Computed values

ωB97M-V//PBE0-D3(BJ) run on gas-phase reaction AlMe2(OH) → AlMe2 + OH (remark: not checked against measurements) finished: bond dissociation enthalpy at 298 K = 552.9 kJ/mol, Gibbs energy of reaction at 298 K and 1 bar = 510 kJ/mol, Gibbs energy of reaction at 500 K and 1 bar = 480 kJ/mol, Gibbs energy of reaction at 700 K and 1 bar = 451 kJ/mol
rev-vdW-DF2 run on Ni(CH3C(O)CHC(CH2)O) adsorbed on Ni(111) (remark: this method missed its lab check) finished: formation energy (against Ni(s), CH4(g), H2O(g) and H2(g)) = 5.32 eV
HISS run on a-Ga2O3:O_i, at a site where it rests at charge 0 as a peroxide ion, with O bonded to Ga at 1.95 Å, Ga at 2.01 Å, and O bonded to Ga at 2.02 Å, Ga at 2.13 Å, Fermi level at the conduction band minimum, against ½O2 (remark: a learned potential made the glass; not checked against measurements, and a related check on crystals missed; one site in one model) finished: formation energy (charge 0) = 1.42 eV, formation energy (charge -2) = -2.44 eV
r²SCAN+rVV10 run on single H2O molecule on freestanding monolayer h-BN with a pore formed by removing one N atom and its three neighbors and replacing the 6 edge atoms with O (remark: r2SCAN+rVV10 missed its lab check on the few such cases measured) finished: energy relative to the free gas (at the transition state for passing through) = 0.33 eV, adsorption energy (in its physisorption well, negative if bound) = -0.460 eV, barrier to pass through the sheet from its physisorption well = 0.79 eV
transition-state theory with Eckart tunneling on ωB97M-V//ωB97X-D3(BJ) run on gas-phase ligand exchange between GeH4 and SiH2Cl2 to form GeH3Cl and SiH3Cl (remark: not checked against measurements) finished: log10 of the reaction probability per collision (100 °C, high-pressure limit) = -29.6, log10 of the reaction probability per collision (200 °C, high-pressure limit) = -24.0, log10 of the reaction probability per collision (300 °C, high-pressure limit) = -20.4, log10 of the reaction probability per collision (400 °C, high-pressure limit) = -17.8
DFT-r2SCAN run on polar orthorhombic (Pca21) Hf0.5Zr0.5O2 with Ge on 3.12% of the cation sites, stress-free, one quasi-random Zr16Hf15GeO64 cell, uniform polarization reversal with oxygen crossing the cation planes, through Pbcm (remark: not checked against measurements) finished: switching barrier = 165.5 meV per formula unit, energy of the reversed state relative to the start, with the dopants left in place = 0.3 meV per formula unit, spontaneous polarization (half the charge switched along c) = 73.0 μC/cm²
r²SCAN+rVV10 run on P at the S site of a free-standing 2H-phase Janus WSSe monolayer (remark: such values missed their lab check) finished: transition level above valence band (0/-1) = 0.65 eV, transition level below conduction band (0/-1) = 1.20 eV, transition level relative to the vacuum level (0/-1) = -5.02 eV
PBEsol ΔSCF on HSE06 geometries run on amorphous Al2O3 with an orthorhombic Hf0.5Zr0.5O2(100) overlayer, Hf atom (bonded to 7 O at 2.07 to 2.29 Å; 1.0 Å into the orthorhombic Hf0.5Zr0.5O2 from the interface) in a stack (remark: atoms' shifts narrowly missed their lab check; one small model of the interface; the alloy is an ordered stand-in; the frozen core made Hf's shifts 21% too large in test molecules) finished: core-level Hf 4f binding-energy shift (relative to the mean line inside the orthorhombic Hf0.5Zr0.5O2) = 0.20 eV, initial-state part of the Hf 4f shift (relative to the mean line inside the orthorhombic Hf0.5Zr0.5O2) = 0.12 eV, final-state (screening) part of the Hf 4f shift (relative to the mean line inside the orthorhombic Hf0.5Zr0.5O2) = 0.08 eV
ωB97M-V/SMD//B3LYP-D4 run on aqueous cleavage of the Si-O bond of Si(OSiH3)2(OH)-OSiH3 (a cluster model of SiO2) by water (helped by acetic acid), 3 further explicit waters, etchant at 1 mol/L, associative path (remark: this method missed its lab check) finished: gas-phase electronic part of the Gibbs energy barrier at 25 °C = 18.9 kJ/mol, continuum solvation part of the Gibbs energy barrier at 25 °C = 4.2 kJ/mol, zero-point part of the Gibbs energy barrier at 25 °C = -1.4 kJ/mol, thermal enthalpy part of the Gibbs energy barrier at 25 °C = -4.8 kJ/mol, entropic (-TΔS) part of the Gibbs energy barrier at 25 °C = 69.0 kJ/mol
DFT-r2SCAN run on amorphous InGaZnO4, O atom (bonded to 1 In, 1 Ga and 2 Zn; 3.96 Å from the defect) at interstitial H (charge +1; as a hydroxyl; nearest metals Ga at 2.4 Å, Ga at 2.5 Å, Zn at 2.7 Å, Ga at 3.0 Å and Ga at 3.1 Å) (remark: such values missed their lab check; a learned potential made the glass) finished: quadrupole coupling C_Q of ¹⁷O = 3.08 MHz, field-gradient asymmetry η = 0.17
ωB97M-V//ωB97X-D3(BJ) run on gas-phase electron-impact dissociative ionization GaH2(NiPr2) + e⁻ → NiPr2⁺ (rearranged) + GaH2 + 2e⁻ (remark: not checked against measurements) finished: thermochemical threshold energy at 0 K = 8.45 eV
r²SCAN+rVV10 run on Si-doped monoclinic Hf0.5Zr0.5O2 (P21/c) with 6.25% of cation sites substituted, clamped to the polar phase's (111) plane at -1% biaxial strain, in its own lowest orientation, one quasi-random Hf15Zr15Si2O64 cell (remark: the monoclinic phase is strongly distorted) finished: density = 7.677 g/cm³, effective polar phonon frequency = 298 cm-1
ωB97X-D3(BJ) run on gaseous BI2, name: boron diiodide finished: Hirshfeld charge on the B atom = -0.02 e, Hirshfeld charge on each I atom = 0.01 e, Hirshfeld spin population on the B atom = 0.69, Hirshfeld spin population on each I atom = 0.16
r²SCAN+rVV10 run on GaMe3 adsorbed on Ge(100)-(2×1), with one OH and one H on each dimer, and every OH on the same side of the row, coverage 0.78 per nm², intact (remark: at best metastable, as a reacted form is lower in r2SCAN+rVV10) finished: net Bader charge on the adsorbate = -0.06 e, vacuum level shift on adsorption = 0.35 eV
harmonic transition-state theory on optB88-vdW//rev-vdW-DF2 run on *CH2C(CH)O → *CH2CCH + *O on NiSi2(111) (Si-terminated) (remark: the same calculation in rev-vdW-DF2 missed its lab check on barriers) finished: log10 of the forward rate constant in s⁻¹ (200 °C) = 2.6, log10 of the forward rate constant in s⁻¹ (300 °C) = 4.5, log10 of the forward rate constant in s⁻¹ (400 °C) = 6.0, log10 of the backward rate constant in s⁻¹ (300 °C, per site at unit coverages) = 6.4
LAK on r²SCAN geometries run on amorphous 1:1:2 indium-gallium-zinc oxide, O vacancy (charge +1; the missing O was bonded to 1 In and 3 Zn; nearest metals Zn at 1.9 Å, In at 1.9 Å, Zn at 2.3 Å, Zn at 2.5 Å and Zn at 3.5 Å) (remark: not checked against measurements; a learned potential made the glass; this form is never the stable one in HSE06) finished: standard deviation of the whole ESR pattern from In, Ga and H hyperfine splittings = 346.5 mT, standard deviation of the whole ESR pattern from In, Ga and H hyperfine splittings (without the nucleus that adds most) = 3.8 mT, participation ratio of the spin (as a share of a cell of about 160 atoms) = 0.047